Simulation summary

Formula	Symmetry	System	Method	Remark	Static k value
CdHfN$_2$	R$\bar{3}$m, No. 166	under biaxial strain of +1.6% in the (0001) plane, other dimensions fixed	r2SCAN meta-GGA	doubtful: two programs disagree under PBEsol	97.5
Ir$_4$BiSb$_3$P$_4$	P1, No. 1	-	DFT (PBEsol)	doubtful	30.3
BiAsO4	I41/a	-	r2SCAN meta-GGA	-	33.2
ScZn$_2$SbSO$_5$	P1, No. 1	-	DFT (PBEsol)	-	19.3